Calculated properties

With HSE06 at r²SCAN's lattice, we obtain for the P_Si–V_Hf complex in zircon-type hafnium(IV) silicate (-3 charge state, C_2v configuration) a mean distance from P to 2 O neighbours (for the defect's P) of 1.497 Å.
With r²SCAN on r²SCAN+rVV10 geometries, we obtain for an F atom (bonded to Mo, and to Mg of the surface; one of 4 alike) of intact adsorbed MoF6 on bare, unpassivated (100) MgO (surface coverage 0.71 nm⁻²) (remark: a bond of the surface opens) a Bader charge of F (ground state) of -0.66 e.
With RPBE//r²SCAN+rVV10, we obtain for the removal of one surface atom as SiCl4(g) on rearranged form of bare β-Si3N4(0001), after adsorbing 12.0 Cl per nm² (1.50 nm² cell) (remark: not checked against measurements; a rebuilt layer, which a real surface needn't reach; an upper bound) a removal energy (at the easiest site found, with any ligands taken from the surface) of 1.86 eV.
With ωB97M-V/SMD//B3LYP-D4, we obtain for the splitting of the silicon model compound SiF3-SiH2SiH3 at the Si-Si bond by the F⁻ anion in water (3 additional explicit waters, etchant concentration 1 mol/L, associative mechanism, alternative to the lowest-energy path located) (remark: this method missed its lab check; rough, as a constrained structure stands in for a saddle) a Gibbs energy barrier at 25 °C (largest rise from the reactants or any minimum reached first) of 76.3 kJ/mol.
With RPBE on rescaled r²SCAN geometries, we obtain for a freestanding 1.11-nm-thick (001)-oriented thin film of NiSi (nickel monosilicide) [Pnma, orthorhombic] (16 atomic layers thick, terminated on each side by Si 0.59 Å above the next Ni plane before relaxation, ordered top-side O adsorption at 5.9×10¹⁴ atoms/cm²) a density of states at the Fermi level (per atom of the conductor) of 0.362 states/(eV atom).
Calculations on the reaction Nb-O + HF → Nb-F + H-O of one molecule with one Nb-O bond in amorphous Nb2O5 network (one bond chosen as representative, 1.83 Å long, coordination 5 O at the attacked Nb and 2 Nb at the leaving O, angle at that O 136°) with PBE0-D3(BJ) on r²SCAN+rVV10 geometries (remark: a learned potential made the glass) yield a theoretical gap of the cell at Γ (before the molecule comes) of 5.09 eV and a theoretical gap of the cell at Γ (with the molecule beside it, before it reacts) of 5.08 eV.
Calculations on the Mg_Si–F_i complex in 4H-carborundum (Si_k site, net magnetic moment 1 μB when the charge is 0 and 0 μB when it is -1) with HISS (remark: from an extrapolated curve; such barriers missed their lab check, and real ones can be far lower) yield a classical capture barrier from the configuration-coordinate curves (hole capture at charge -1) of 0.43 eV.
With r²SCAN ΔSCF on r²SCAN+rVV10 geometries, we obtain for a surface O atom (bonded to H and 2 Hf; level with the adsorbate-free surface's top heavy atom) beside reacted hexafluoroacetylacetone (enol) (split into C5HF6O2 (on Hf and O) and H (on O)) on bare monoclinic HfO2(001) (coverage 0.95 per nm²) (remark: its lab check passed, but had no case like this; the surface is metastable, as it has a lower form; other products may be lower) a core-level O 1s binding energy (from the vacuum level of the adsorbate-free surface, calibrated to one measured line) of 537.66 eV, a core-level O 1s binding-energy shift (relative to the substrate's own line) of 1.62 eV, an initial-state part of the O 1s shift (relative to the substrate's own line) of 0.54 eV and a final-state (screening) part of the O 1s shift (relative to the substrate's own line) of 1.08 eV.
Calculations on Cu on Ti's site in anatase TiO2 [I41/amd] (net spin 3 μB at charge 0 and 2 μB at charge -1) with HISS (remark: the same atoms are lower as another defect; the host itself traps this carrier about as well; this method missed its lab check) yield a transition level above valence band (0/-1) of 1.38 eV and a transition level below conduction band (0/-1) of 3.08 eV.
Calculations on the reaction Hf(N(CH3)2)2(NH2)(Cp)* + H* → Hf(N(CH3)2)(NH2)(Cp)* + HN(CH3)2* on Hf/N-terminated HfN(100) with r²SCAN+rVV10//rev-vdW-DF2 (remark: this method puts whole depositions too far uphill) yield a reaction energy (each species adsorbed separately) of 0.60 eV.
Calculations on the reaction Si-O + HBr → Si-Br + H-O of one molecule with one Si-O bond in amorphous SiO2 of ordinary density, built by bond switching (at one 1.63 Å bond picked for a low product, with the attacked Si bonded to 4 O, and the leaving O to 2 Si at an angle of 133° to the bond) with transition-state theory on r²SCAN+rVV10 (remark: not checked against measurements; the glass is a bond-switching model; rough, as the saddle's unstable mode wasn't resolved; no tunnelling or back reaction) yield a log10 of the prefactor in s⁻¹ (including the zero-point term, 900 °C) of 11.4.
With HSE06, we obtain for the F_O–Y_Al complex in alpha-aluminum(III) oxide (charge 0, spin 1/2, about C1 symmetry, nucleus: Y with 6 O at 2.08 to 2.97 Å and 1 F at 2.12 Å, part of the defect and with the most spin) (remark: hardly checked against measurements for such a metal; this charge is never the stable one; the orbital term is left out, and may be large; the isotropic part lacks core polarization) an isotropic ⁸⁹Y hyperfine coupling a of -51.4 MHz and an axial ⁸⁹Y hyperfine coupling b (A∥ = a + 2b) of -6.46 MHz.
With r²SCAN-D4//ωB97X-D3(BJ), we obtain for the gas-phase oxidative addition RuCl2(CO)2 + CH3OH → RuH(CH3O)Cl2(CO)2 (remark: the same calculation in ωB97M-V missed its lab check on transition metals' reaction enthalpies) a reaction enthalpy at 298 K of 70.9 kJ/mol.
With binary-encounter-Bethe (BEB) theory on Hartree-Fock orbitals with an ωB97M-V threshold, we obtain for gaseous In(O2CH)3 (name: tris(formato)indium) (remark: this method missed its lab check) a peak total electron-impact ionization cross section of 16.6 Å².
Calculations on B on Hf's site in amorphous Hf41Si11N48 (mean over sites) with PBEsol on r²SCAN geometries (remark: not checked against measurements; a learned potential made the glass; sites were chosen for an easy hop of the host's atom) yield a barrier to hop into a neighbouring Hf vacancy of 1.34 eV.
Calculations on a freestanding 1.43-nm-thick (110)-oriented thin film of ScAl [Pm-3m, cubic] (6-layer slab at 300 K, current in the [001] direction) with r2SCAN (remark: not checked against measurements) yield a ballistic conductance per width of 6.77 G₀/nm, a ballistic conductance per cross-sectional area of 0.367 ×10¹⁵ S/m², a ratio to the bulk's ballistic conductance per area of 0.967 and a ratio to the bulk's conductivity (at the same constant relaxation time) of 0.904.
With RPBE, we obtain for a single C atom adsorbed on Ag(110) (remark: not checked against measurements; the adatom is metastable, as it's lower once it enters or rearranges the surface) an adsorption energy from the free atom (negative if bound) of -3.290 eV.
Calculations on the protolytic elimination of C2H6 from Ga(C2H5)(CH3O)2 + CH3OH to form Ga(CH3O)3 in the gas phase with transition-state theory with Eckart tunneling on PW6B95-D3(BJ)//ωB97X-D3(BJ) (remark: the same calculation in ωB97M-V missed its lab check on rates) yield a log10 of the rate constant in cm³ molecule⁻¹ s⁻¹ (100 °C, high-pressure limit) of -23.8, a log10 of the rate constant in cm³ molecule⁻¹ s⁻¹ (200 °C, high-pressure limit) of -22.0, a log10 of the rate constant in cm³ molecule⁻¹ s⁻¹ (300 °C, high-pressure limit) of -20.7 and a log10 of the rate constant in cm³ molecule⁻¹ s⁻¹ (400 °C, high-pressure limit) of -19.8.
Calculations on the band of the In-O stretch of O bonded to two Ga and In (mixed with the Ga-O stretch of O bonded to two Ga and In; skeletal bend at Ga bonded to five O; one mode per cell) at the reacting site before the step O-GaMe2* + H2O → O-GaMe(OH)* + CH4 (earlier: GaMe3 binds at O-H and loses Me as CH4) on amorphous InGaZnO4 with 6.9 OH per nm² (1.2 nm² cell) with rev-vdW-DF2 (remark: one small patch, and a learned potential made the glass) yield a mean length of the stretching bonds of 2.081 Å.
Calculations on a slab model of the orthorhombic Pca21 Hf0.5Zr0.5O2 (011) surface (free-standing, 8 cation layers) (alternating hafnium and zirconium planes, polar along c, strained -1.5% in both in-plane directions, both faces bare) with r²SCAN+rVV10 (remark: not checked against measurements; it may have no barrier to the lower form; only metastable; the k-mesh can miss a band edge) yield an electron affinity (from the bulk band edge, polarization's positive face) of 0.69 eV and an electron affinity (from the bulk band edge, polarization's negative face) of 2.73 eV.
With r²SCAN+rVV10, we obtain for a neutral Te atom on Si's site in unpassivated Si(111)-2×2 surface with silicon adatoms (in-plane supercell area 1.54 nm²) (remark: includes a rearrangement of the surface) a mean length of the Te atom's bonds to the host (in an adatom's place) of 2.85 Å, a mean length of the Te atom's bonds to the host (in the top atomic layer (a site that bears an adatom)) of 2.79 Å, a mean length of the Te atom's bonds to the host (in the top atomic layer (a threefold site)) of 2.59 Å, a mean length of the Te atom's bonds to the host (in the second atomic layer) of 2.67 Å, a mean length of the Te atom's bonds to the host (in the third atomic layer) of 2.68 Å and a mean length of the Te atom's bonds to the host (in the sixth atomic layer) of 2.71 Å.
With harmonic transition-state theory on r²SCAN+rVV10//rev-vdW-DF2, we obtain for the decomposition of HI* to H* and I* on the (10-12) surface of TaSi2, Si-terminated and precovered with 7.9 Si per nm² (slab cell with a surface area of 1.53 nm²) (remark: the same calculation in rev-vdW-DF2 missed its lab check on clean surfaces' barriers) a log10 of the forward rate constant in s⁻¹ (200 °C) of 11.2, a log10 of the forward rate constant in s⁻¹ (300 °C) of 11.3, a log10 of the forward rate constant in s⁻¹ (400 °C) of 11.4 and a log10 of the reaction probability per collision from the gas (300 °C) of -0.4.
Calculations on AlN with 6.25% cation-site Si doping compensated by 2.08% cation-site vacancies in the layered-hexagonal (h-BN-type) phase, layers held planar (-1% biaxial strain relative to the wurtzite phase's (0001) plane, one Al44Si3N48 SQS cell) with HSE06 on r²SCAN+rVV10 geometries (remark: not checked against measurements) yield an energy relative to the wurtzite film of 476.9 meV per formula unit.
With RPBE, we obtain for Be at the Σ3 (111)[1-10] symmetric tilt grain boundary in fcc Cu (one solute atom per 0.66 nm²) (remark: the same calculation in r2SCAN missed its lab check) a segregation energy from a substitutional site in bulk Cu (negative if bound) (most stable site) of -0.01 eV.